First-principles data

crystal, system, functional, remark, result
the reaction HCl* → Cl* + H* on Mo(321) precovered with 9.0 Cl per nm², 1.11 nm² cell, harmonic transition-state theory on RPBE//rev-vdW-DF2, "the layer rearranges into a higher form than its reference, and a lower one may exist; the saddle is mainly another motion than the bond's breaking", "log10 of the forward rate constant in s⁻¹ (200 °C) 1.2; log10 of the forward rate constant in s⁻¹ (300 °C) 3.2; log10 of the forward rate constant in s⁻¹ (400 °C) 4.5; log10 of the backward rate constant in s⁻¹ (300 °C, per site at unit coverages) -0.2; log10 of the reaction probability per collision from the gas (300 °C, if the layer doesn't block it) -11.6"
H3O⁺-assisted hydrolysis of TaO(OH)2–OTaO(OH)2 (a cluster mimicking Ta2O5) at the Ta–O bond in water, "hydrolysis reaction, 3 additional explicit waters, etchant concentration 1 mol/L", ωB97M-V/SMD//B3LYP-D4, "this method missed its lab check; the metal has fewer neighbors than in many solids, so may react far more easily than its film; the metal may hold too few waters; ωB97M-V's barriers on metals are below measured ones; forms with a further bridge, which can be much lower, were left out", "Gibbs energy barrier at 25 °C (largest rise from the reactants or any minimum reached first) 77.8 kJ/mol; log10 of the Eyring rate per bond in s⁻¹ (25 °C, 1 mol/L of etchant) -0.8"
HN(CH3)2 on Ni-terminated delta-Ni2Si(100) (axes b < a < c), -, rev-vdW-DF2, -, zero-point energy change on adsorption 0.08 eV; net Bader charge on the adsorbate 0.12 e; work function change on adsorption (one adsorbate per 1.05 nm²) -1.05 eV; highest harmonic wavenumber of the adsorbate 3351 cm-1
"wz-AlN:Mg,Ta with 25% Mg and 12.5% Ta as percentages of all cation sites", "(0001)-oriented film at -1% epitaxial strain, biaxial, one Al30Mg12Ta6N48 special quasirandom structure, uniform switching through the hexagonal layered (h-BN-type) phase", r2SCAN+rVV10, this method missed its lab check; real films switch at far lower fields, intrinsic coercive field from the path's steepest slope (forward) 27.3 MV/cm; intrinsic coercive field from the path's steepest slope (backward) 25.6 MV/cm
half-way point of a 1/3[1-100] shear on the (0001) plane of a random hcp Ru0.5Re0.5 alloy, segregation not included, RPBE on r2SCAN geometries, not checked against measurements, generalized stacking fault energy 850 mJ/m²
InGaZnO4 in the amorphous phase, "O atom (bonded to 2 In and 1 Zn at 1.91 to 2.10 Å), quenched sample no. 1, free of defects", r2SCAN with semicore states, such values missed their lab check; a learned potential made the glass, quadrupole coupling C_Q of ¹⁷O 5.49 MHz
gaseous SiI⁻, "triplet, anion of: iodosilylidyne radical", ωB97X-D3(BJ), -, Hirshfeld charge on the Si atom -0.57 e; Hirshfeld charge on the I atom -0.43 e; Hirshfeld spin population on the Si atom 1.81; Hirshfeld spin population on the I atom 0.19
amorphous In-Ga-Zn oxide (In:Ga:Zn = 3:1:1), "O atom (bonded to 3 In; 2.27 Å from the defect) at an O vacancy (charge +2; the missing O was bonded to 2 In, 1 Ga and 1 Zn; nearest metals Zn at 2.1 Å, In at 2.4 Å, Ga at 2.5 Å, In at 2.7 Å and Zn at 3.3 Å)", HSE06 on r2SCAN geometries, such values missed their lab check; a learned potential made the glass; includes a lasting rearrangement of the glass, quadrupole coupling C_Q of ¹⁷O -4.81 MHz
a-InGaZnO (In:Ga:Zn = 5:1:3), "O atom (bonded to 3 In; 2.70 Å from the defect) at interstitial H (charge -1; as a hydroxyl; nearest metals Zn at 2.6 Å, In at 2.6 Å, Zn at 3.0 Å, In at 3.0 Å and In at 3.2 Å)", LAK on r2SCAN geometries, "such values missed their lab check; a learned potential made the glass; it may ionize in a larger cell; metals trap two of the electrons, and in HSE06 such forms are almost never as stable as charge +1; includes a lasting rearrangement of the glass", quadrupole coupling C_Q of ¹⁷O 5.59 MHz
two-dimensional MoS2 monolayer, "one impact of a neutral 15 eV Ar atom, incident along the normal, aimed at a point 0.1 Å from the highest Mo atom, on a line that passes 1.77 Å from S at the top and 1.80 Å from S at the top, slab at 0 K, at the moment of the greatest force on the projectile", RPBE on r2SCAN geometries, "not checked against measurements; one trajectory, not a mean", potential energy (relative to the slab at rest and the projectile far away) 9.36 eV
ceria (CeO2), C at an interstitial site, r2SCAN meta-GGA, this charge state isn't settled, "distance from the C atom to its nearest neighbour, O (charge +4) 1.28 Å; distance from the C atom to its nearest neighbour, O (charge +3) 1.29 Å; distance from the C atom to its nearest neighbour, O (charge 0) 1.38 Å"
one Cd atom on free-standing graphene with a six-atom hole (one ring) whose 6 rim atoms are replaced by N, -, r2SCAN+rVV10, "not checked against measurements; the atom falls into the opening, which then holds it; a hop in from further out wasn't calculated; leaving the opening costs more", barrier to pass through the sheet from where it lands 0.00 eV
a-InZnO (In:Zn = 1:2), "In atom (bonded to 6 O; 2.64 Å from the defect) at interstitial H (charge +1; as a hydroxyl; nearest metals Zn at 2.5 Å, Zn at 2.6 Å, In at 2.6 Å, In at 2.6 Å and Zn at 2.8 Å)", LAK on r2SCAN geometries, "such values missed their lab check, which had only other elements; a learned potential made the glass", quadrupole coupling C_Q of ¹¹⁵In -84 MHz
silicon, "substitutional Ni, charge -2, spin 1, about C3v symmetry, nucleus: Si with 1 Ni at 2.26 Å and 3 Si at 2.33 to 2.34 Å, 2.26 Å from the atom with the most spin", PBEsol on HSE06 geometries, -, net spin on the atom (in its Voronoi cell) 0.059 electrons
oxygen vacancy (V_O) in amorphous indium gallium zinc oxide with In:Ga:Zn = 5:1:6, sample-averaged, DD-PBE0 + transition-state theory with r2SCAN prefactors, a learned potential made the glass; not checked against measurements, "log10 of the defect's diffusivity in cm²/s (charge +2, at 100 °C) -18.2; log10 of the defect's diffusivity in cm²/s (charge +2, at 200 °C) -14.6; log10 of the defect's diffusivity in cm²/s (charge +2, at 300 °C) -12.3; log10 of the defect's diffusivity in cm²/s (charge +2, at 400 °C) -10.7"
solid Al(C11H24N3)3 (C11H24N3 has SMILES CCN(CC)C(=NC(C)C)[N-]C(C)C), "molecular solid, space group: C2/c, formula units per primitive cell: 2, packing: hypothetical, from the In analog", r2SCAN-D4//rev-vdW-DF2, the same calculation in rev-vdW-DF2 missed its lab check on differences between like compounds, static sublimation energy (no vibrations) 138.3 kJ/mol; sublimation enthalpy at 298 K (estimated as the static energy minus 2RT) 133.3 kJ/mol; D4 dispersion part of the static sublimation energy 109.0 kJ/mol